trigonal Zr3TiC2Sn2 (P3m1), +1.2% uniaxial deformation along [11-20] by PET-OMAD-S (machine-learned potential) → average volume per atom 17 Å³/atom
tetragonal LaAu2Li2 (I4/mmm), -1.6% isotropic strain within the (001) plane by HSE06 hybrid DFT → average volume per atom 21 Å³/atom